Q: What does LDA give for GaSe in P63/mmc (started as NiAs type)?
A: The calculated energy band gap is 0.00 eV.
Experiment gives GaSe (layered) a band gap of 2.05 eV.

Q: What does DD-PBE0 give for Ti2Ru3Bi2 in R3m, #160 (lattice parameters set to Ti2Ru3Sb2 values)?
A: The calculated energy band gap is 0.49 eV.

Q: What does r²SCAN give for Ag2HgGeS3Te in Cm (+3% biaxial strain in the (001) plane, other dimensions held) (remark: doubtful: the gap is so narrow that the bands may be crossed or inverted)?
A: The calculated energy band gap is 0.13 eV.

Task: estimate the HSE06 result for ZnLaSn in I4/mmm, #139 (lattice parameters set to MgLaSn values).
Answer: calculated energy band gap 0.00 eV

Task: estimate the evGW@r²SCAN result for HfSi5C6 in R3, #146 (-3% (0001) biaxial strain).
Answer: calculated energy band gap 2.41 eV

Q: What does GW (G₀W₀@HSE06) give for SrMg3SnN4 in Cm, #8 (+2.25% (001) biaxial strain)?
A: The calculated energy band gap is 2.42 eV.

Task: estimate the HSE06 result for Cd5ZnSe4Te2 in Cm.
Answer: calculated energy band gap 1.34 eV

Task: estimate the HSE06 result for NbMo7 in Cmmm.
Answer: calculated energy band gap 0.00 eV